Computed values

r2SCAN gives Mg2MnCoNi4N2 (I4/mmm) (remark: not the ground state; doubtful: two programs disagree under PBEsol) an E_Hill of 206.6 GPa, a maximum spin magnetic moment on a single atom of 3.328 μB, a ν (Hill average) of 0.298 and a speed of sound (longitudinal, polycrystalline) of 6.613 km/s.
r2SCAN gives nickel palladium silicide (NiPdSi) (No. 189) (remark: doubtful) an E_Hill of 122.5 GPa.
PBEsol predicts that Cs2PdH2 (I4/mmm) has an E_Hill of 11.11 GPa and a ν (Hill average) of 0.373.